wurtzite AlP (P63mc, No. 186), (10-10) surface, slab thickness = 13.4 Å by r²SCAN+D4 -> surface energy 1.03 J/m²
Cs3BrI2 (Cmmm) by PW91 -> calculated smallest direct gap 4.044 eV
Cd5ZnO6 (P-3m1, No. 164), neutral missing Cd atom (site 1 of 3), cell size N_atoms = 36 by PBE+D3(BJ) (remark: doubtful: the moment doesn't fit the electron count, so bands are partly filled on this k-mesh) -> net spin moment of the cell 1.804 μB, largest spin moment on one atom 0.222 μB
Li3Ga2AlO6 (C2/m, No. 12), (100) surface, slab thickness = 4.3 Å by HSE06@PBE -> calculated smallest direct gap 3.923 eV
SnO2 (P3121, No. 152), (0001) surface, slab thickness = 10.4 Å by PBE0@PBE -> ionization energy 9.09 eV; vs lab value: SnO2 (P42/mnm): ionisation energy 7.9 eV (valence band maximum relative to vacuum)
RuNiAl2 (P4/mmm, No. 123), (110) surface, slab thickness = 4.2 Å by r2SCAN meta-GGA (remark: doubtful) -> density of states within about 0.2 eV of the Fermi level 0.637 states/eV per atom
SrEuSiGe3 (Imm2, No. 44) by DFT (PBEsol) -> formation energy -0.55 eV per atom
PdNiSi2 (Pmn21, No. 31) by RPBE (remark: doubtful: it includes the strain energy of another functional's geometry) -> formation energy -0.41 eV per atom
Ru4Co3 (R-3m, No. 166) by DFT (PBEsol) -> volume 12.1 Å³ per atom
rock-salt LiCl (Fm-3m), (001) surface, 7.7 Å film by DFT (PBEsol) -> surface energy 0.18 J/m²
ordered W0.5Mo0.5Se2 (P-3m1, No. 164), neutral missing Mo atom, cell size N_atoms = 36 by rev-vdW-DF2 -> mean outward shift of the defect site's first shell of neighbours -0.015 Å, largest shift of a host atom 0.025 Å
PbAlGaO4 (Cc, No. 9) by DFT (PBEsol) -> formation energy -2.13 eV per atom
YInN2 (P4/mmm, No. 123) by DFT (PBEsol) -> formation energy -0.84 eV per atom
ordered MoS0.25Se1.75 (P3m1, No. 156), neutral missing Mo atom (site 4 of 4), 36-atom cell, μ_i = μ_i(pure element) by PBE+D3(BJ) -> formation energy 5.35 eV
NiAs-type ScTe, vanadium substituting for Sc, 1-in-18 doping, with +1% equibiaxial strain parallel to (0001) by HSE06 hybrid DFT -> net spin moment of the cell 2.447 μB, largest spin moment on one atom 2.576 μB
Sn2GeSi (R3m) by DFT (PBE) (remark: doubtful) -> shear modulus (Hill average) 30.92 GPa, Young's modulus (Hill average) 76.96 GPa, elastic constant C11 95.72 GPa, elastic constant C12 31.29 GPa, elastic constant C13 23.78 GPa, elastic constant C33 102.9 GPa